tetragonal Ba2NPSr (P4/mmm, #123) by optPBE-vdW → G_VRH 29.90 GPa, Young's modulus (Voigt–Reuss–Hill average) 73.00 GPa, c11 89.52 GPa, c12 19.37 GPa, c13 18.19 GPa, c33 102.1 GPa
monoclinic NbO7Si2Zr (C2, #5) by CHGNet 0.3.0 (machine-learned potential) → G_VRH 27.15 GPa, Young's modulus (Voigt–Reuss–Hill average) 75.56 GPa, ν (Hill average) 0.392, polycrystalline longitudinal sound velocity 5.950 km s⁻¹, shear sound speed (polycrystalline) 2.511 km s⁻¹, Debye temperature Θ_D from the average sound velocity 365.7 K
SrZn2Ga (R-3m) by PET-OMAD-S (machine-learned potential) → G_VRH 23.03 GPa, Young's modulus (Voigt–Reuss–Hill average) 58.40 GPa, ν (Hill average) 0.268, polycrystalline longitudinal sound velocity 3.654 km s⁻¹, shear sound speed (polycrystalline) 2.057 km s⁻¹, Debye temperature Θ_D from the average sound velocity 243.2 K
monoclinic strontium metaniobate (C2/m, #12) by PET-MAD-S 1.6 (machine-learned potential) → G_VRH 46.22 GPa, Young's modulus (Voigt–Reuss–Hill average) 119.0 GPa, ν (Hill average) 0.287, polycrystalline longitudinal sound velocity 5.772 km s⁻¹, shear sound speed (polycrystalline) 3.155 km s⁻¹, Debye temperature Θ_D from the average sound velocity 427.8 K
rhombohedral CdInSbSe (R3m, #160) by PET-OMAD-S (machine-learned potential) → G_VRH 19.15 GPa, Young's modulus (Voigt–Reuss–Hill average) 50.14 GPa, c11 74.33 GPa, c12 31.20 GPa, c13 26.22 GPa, c33 78.02 GPa
monoclinic O6PdPt2Rh3 (C2/m, #12) by MACE-MPA-0 (machine-learned potential) → G_VRH 38.40 GPa, Young's modulus (Voigt–Reuss–Hill average) 106.0 GPa, frequency of the highest optical mode at Γ in the computed cell 529.3 cm-1, mixing energy relative to RhPdO2 and RhPtO2 in the R-3m structure 16.90 meV/atom, ν (Hill average) 0.380, polycrystalline longitudinal sound velocity 4.450 km s⁻¹
AlGa3S6 (P1) by PET-OMat-S+D3(BJ) (machine-learned potential) → G_VRH 28.02 GPa, Young's modulus (Voigt–Reuss–Hill average) 67.63 GPa, frequency of the highest optical mode at Γ in the computed cell 492.5 cm-1, mixing energy relative to Ga2S3 and Al2S3 in the Cc structure 2.012 meV/atom, ν (Hill average) 0.207, polycrystalline longitudinal sound velocity 4.758 km s⁻¹
monoclinic Nb5Ti (C2/m, #12) by PET-MAD-S 1.6 (machine-learned potential) → G_VRH 18.27 GPa, Young's modulus (Voigt–Reuss–Hill average) 52.13 GPa, ν (Hill average) 0.427, polycrystalline longitudinal sound velocity 4.269 km s⁻¹, shear sound speed (polycrystalline) 1.524 km s⁻¹, Debye temperature Θ_D from the average sound velocity 196.6 K
tetragonal CaGe2PtZn (I-4m2, #119) by PET-OMAD-S (machine-learned potential) (remark: doubtful: the cell is unstable against strain in DFT) → G_VRH 29.45 GPa, Young's modulus (Voigt–Reuss–Hill average) 79.62 GPa, c11 135.4 GPa, c12 42.78 GPa, c13 78.30 GPa, c33 154.2 GPa
CaGeTeSe (P2/m) by PET-MAD-S 1.6 (machine-learned potential) → G_VRH 32.38 GPa, Young's modulus (Voigt–Reuss–Hill average) 79.49 GPa, frequency of the highest optical mode at Γ in the computed cell 235.4 cm-1, ν (Hill average) 0.227, polycrystalline longitudinal sound velocity 4.364 km s⁻¹, shear sound speed (polycrystalline) 2.592 km s⁻¹
rhombohedral ordered LiMg0.5Hg0.5N (R3m, #160) by DFT (PBEsol) → G_VRH 47.58 GPa, Young's modulus (Voigt–Reuss–Hill average) 122.1 GPa, c11 152.9 GPa, c12 39.39 GPa, c13 83.69 GPa, c33 129.4 GPa
Pb2ZnSSe2 (P-3m1) by PET-OMat-S (machine-learned potential) → G_VRH 11.71 GPa, Young's modulus (Voigt–Reuss–Hill average) 32.70 GPa, c11 68.04 GPa, c12 49.36 GPa, c13 36.52 GPa, c33 92.84 GPa
rhombohedral BiInS2 (R-3m, #166) by PET-OMat-S (machine-learned potential) → G_VRH 17.53 GPa, Young's modulus (Voigt–Reuss–Hill average) 46.14 GPa, c11 70.44 GPa, c12 24.73 GPa, c13 34.93 GPa, c33 48.99 GPa
half-Heusler PtSbSc (F-43m, #216) by r2SCAN meta-GGA → G_VRH 60.36 GPa, Young's modulus (Voigt–Reuss–Hill average) 155.8 GPa, c11 191.1 GPa, c12 90.81 GPa, c44 68.30 GPa, ν (Hill average) 0.291
tetragonal AuBaPtZn2 (I4mm, #107) by MACE-MPA-0 (machine-learned potential) → G_VRH 18.38 GPa, Young's modulus (Voigt–Reuss–Hill average) 50.37 GPa, c11 96.33 GPa, c12 36.78 GPa, c13 59.26 GPa, c33 79.95 GPa
monoclinic O6Ra2SrW (C2/m, #12) by DFT (PBEsol) → G_VRH 24.40 GPa, Young's modulus (Voigt–Reuss–Hill average) 68.26 GPa, ν (Hill average) 0.399, polycrystalline longitudinal sound velocity 4.133 km s⁻¹, shear sound speed (polycrystalline) 1.696 km s⁻¹
monoclinic HfO8SiSn2 (C2/m, #12) by PET-MAD-S 1.6 (machine-learned potential) → G_VRH 116.4 GPa, Young's modulus (Voigt–Reuss–Hill average) 297.7 GPa, ν (Hill average) 0.278, polycrystalline longitudinal sound velocity 7.255 km s⁻¹, shear sound speed (polycrystalline) 4.022 km s⁻¹, Debye temperature Θ_D from the average sound velocity 599.8 K
Rb2AuCuTe2 (C2/m) by PET-OMAD-S (machine-learned potential) → G_VRH 5.88 GPa, Young's modulus (Voigt–Reuss–Hill average) 15.46 GPa, ν (Hill average) 0.315, polycrystalline longitudinal sound velocity 2.086 km s⁻¹, shear sound speed (polycrystalline) 1.084 km s⁻¹, Debye temperature Θ_D from the average sound velocity 107.5 K
monoclinic ordered In0.5Ga0.5SeI (Cm, #8) by PET-OMat-S+D3(BJ) (machine-learned potential) → G_VRH 7.30 GPa, Young's modulus (Voigt–Reuss–Hill average) 18.92 GPa, ν (Hill average) 0.296
Hg2Mg2S3Se (Pmm2) by PET-MAD-S 1.6 (machine-learned potential) → G_VRH 16.82 GPa, Young's modulus (Voigt–Reuss–Hill average) 45.69 GPa, ν (Hill average) 0.358, polycrystalline longitudinal sound velocity 3.846 km s⁻¹, shear sound speed (polycrystalline) 1.808 km s⁻¹, Debye temperature Θ_D from the average sound velocity 206.6 K
monoclinic ordered BaAl0.5Ga1.5Se4 (Pm, #6) by PET-OMat-S (machine-learned potential) → G_VRH 13.82 GPa, Young's modulus (Voigt–Reuss–Hill average) 35.06 GPa, frequency of the highest optical mode at Γ in the computed cell 372.3 cm-1, mixing energy relative to BaGa2Se4 and BaAl2Se4 in the Cccm structure 0.707 meV/atom, ν (Hill average) 0.268, polycrystalline longitudinal sound velocity 3.127 km s⁻¹
monoclinic B6Ni5Pd (Cm, #8) by PET-OMat-S (machine-learned potential) → G_VRH 57.22 GPa, Young's modulus (Voigt–Reuss–Hill average) 155.5 GPa, ν (Hill average) 0.359, polycrystalline longitudinal sound velocity 6.125 km s⁻¹, shear sound speed (polycrystalline) 2.874 km s⁻¹, Debye temperature Θ_D from the average sound velocity 458.3 K
orthorhombic HfNb2P4W (Pmm2, #25) by PET-OMat-S (machine-learned potential) → G_VRH 97.95 GPa, Young's modulus (Voigt–Reuss–Hill average) 248.7 GPa, ν (Hill average) 0.270, polycrystalline longitudinal sound velocity 6.002 km s⁻¹, shear sound speed (polycrystalline) 3.370 km s⁻¹, Debye temperature Θ_D from the average sound velocity 441.5 K
rhombohedral CRhV2 (R-3m, #166) by PET-OMat-S (machine-learned potential) → G_VRH 115.2 GPa, Young's modulus (Voigt–Reuss–Hill average) 296.1 GPa, c11 419.3 GPa, c12 111.3 GPa, c13 144.9 GPa, c33 425.4 GPa